Calculated properties

Crystal  Symmetry  Functional  Lowest photon energy with direct absorption coefficient α_dir ≥ 1 μm⁻¹ [eV]  Calculated onset energy in excess of the band gap Eg [eV]  Lowest photon energy with direct absorption coefficient α_dir ≥ 10 μm⁻¹ [eV]  Direct-transition absorption coefficient α(589 nm) [per μm]  η_max of an ideal 0.5 μm thick solar cell (direct transitions only) [%]
K3NpO6H2  No. 56  r2SCAN shifted to the HSE06 gap  4.42  0.90  4.70  0.00  0.2